Computed values

formula & symmetry & functional & bulk modulus B [GPa] \\
\hline
cesium copper titanium telluride (Cs2Cu2TiTe4) & C222, orthorhombic & r2SCAN & 25 \\